With unimolecular rate theory on CCSD(T)//PBE0-D3(BJ), we obtain for gaseous AlCl3 (10 Pa in 100 Pa N<sub>2</sub>) (remark: the same calculation in ωB97M-V missed its lab check on main-group rates; faster routes may be missing) a log10(k<sub>max</sub> / s⁻¹) for total one-step unimolecular decomposition at 100 °C, with k<sub>max</sub> an upper bound of -55.0, a log10(k<sub>max</sub> / s⁻¹) for total one-step unimolecular decomposition at 200 °C, with k<sub>max</sub> an upper bound of -39.3, a log10(k<sub>max</sub> / s⁻¹) for total one-step unimolecular decomposition at 300 °C, with k<sub>max</sub> an upper bound of -29.6 and a log10(k<sub>max</sub> / s⁻¹) for total one-step unimolecular decomposition at 400 °C, with k<sub>max</sub> an upper bound of -23.4. With unimolecular rate theory on ωB97M-V//PBE0-D3(BJ), we obtain for gaseous NO (10 Pa in 100 Pa N<sub>2</sub>) (remark: this method missed its lab check on main-group rates; unsure, as CCSD(T) disagrees) a log10(k<sub>max</sub> / s⁻¹) for total one-step unimolecular decomposition at 100 °C, with k<sub>max</sub> an upper bound of -81.6, a log10(k<sub>max</sub> / s⁻¹) for total one-step unimolecular decomposition at 200 °C, with k<sub>max</sub> an upper bound of -62.9, a log10(k<sub>max</sub> / s⁻¹) for total one-step unimolecular decomposition at 300 °C, with k<sub>max</sub> an upper bound of -50.8 and a log10(k<sub>max</sub> / s⁻¹) for total one-step unimolecular decomposition at 400 °C, with k<sub>max</sub> an upper bound of -42.2. Calculations on gaseous NbOCl3 (10 Pa in 100 Pa N<sub>2</sub>) with unimolecular rate theory on r²SCAN-D4//PBE0-D3(BJ) (remark: the same calculation in ωB97M-V missed its lab check on main-group rates) yield a log10(k<sub>max</sub> / s⁻¹) for total one-step unimolecular decomposition at 100 °C, with k<sub>max</sub> an upper bound of -45.4, a log10(k<sub>max</sub> / s⁻¹) for total one-step unimolecular decomposition at 200 °C, with k<sub>max</sub> an upper bound of -32.4, a log10(k<sub>max</sub> / s⁻¹) for total one-step unimolecular decomposition at 300 °C, with k<sub>max</sub> an upper bound of -24.1 and a log10(k<sub>max</sub> / s⁻¹) for total one-step unimolecular decomposition at 400 °C, with k<sub>max</sub> an upper bound of -18.4. With unimolecular rate theory on r²SCAN-D4//PBE0-D3(BJ), we obtain for gaseous Si(CH3)3(N(C(CH3)(NCH(CH3)2))(CH(CH3)2)) (10 Pa in 100 Pa N<sub>2</sub>) (remark: the same calculation in ωB97M-V missed its lab check on main-group rates; faster routes may be missing) a log10(k<sub>max</sub> / s⁻¹) for total one-step unimolecular decomposition at 100 °C, with k<sub>max</sub> an upper bound of -16.5, a log10(k<sub>max</sub> / s⁻¹) for total one-step unimolecular decomposition at 200 °C, with k<sub>max</sub> an upper bound of -9.2, a log10(k<sub>max</sub> / s⁻¹) for total one-step unimolecular decomposition at 300 °C, with k<sub>max</sub> an upper bound of -4.0, a log10(k<sub>max</sub> / s⁻¹) for total one-step unimolecular decomposition at 400 °C, with k<sub>max</sub> an upper bound of -0.3 and a temperature where the upper bound to the summed rate of one-step unimolecular decomposition pathways equals 0.01 s⁻¹ of 350 °C.